DFT results

[r2SCAN for the defects, against the other code's G0W0 band edges] bixbyite indium oxide (space group Ia-3, no. 206): Fermi-level limit for hole doping measured upward from the one-shot GW valence band top = 1.31 eV, E_CBM(G0W0) − EF at the n-type doping limit = -2.29 eV